Simulation summary

HSE06 at r²SCAN's lattice run on diamond cubic Si, point defect Si_i, charge -1, C2v symmetry, local vibrational mode: the only one, mainly a stretch of Si-Si finished: ω_harm (64-site cell, 1 k-point) = 555 cm-1
r2SCAN run on α-quartz SiO2 in P3221, interstitial B, charge +3, C2 symmetry, local vibrational mode: the 2nd highest of 4, in a phonon gap (remark: its lab check passed, but had no case like this) finished: harmonic frequency ω = 962 cm-1, ω_harm (defect B: ¹¹B → ¹⁰B) = 971 cm-1
rev-vdW-DF2 run on β-Si3N4(0001) covered with NH2 (6.0 nm⁻²) and NH (6.0 nm⁻²), band of the symmetric N-H stretch of hydrogen-bonded NH2 bonded to Si (one mode per cell) at the reacting site after the step N-H* + HfCp(NMe2)3 → N-Hf(C5H5)(NMe2)2* + HNMe2, cell covering 1.5 square nanometres (remark: such values missed their lab check in r2SCAN+rVV10; the product may have lower forms) finished: harmonic frequency ω = 3325 cm-1
PBEsol run on (001) facet of monoclinic HfO2 hydroxylated to 7.6 bridging OH sites per nm², band of the O-H stretch of hydrogen-bonded OH bonded to two Hf (the lower in wavenumber of 2 such; one mode per cell) at the reacting site after the step O-H* + SiMe3(NMe2) → O-SiMe3* + HNMe2, cell covering 1.1 square nanometres (remark: such values missed their lab check in r2SCAN+rVV10; the product may have lower forms) finished: harmonic frequency ω = 2922 cm-1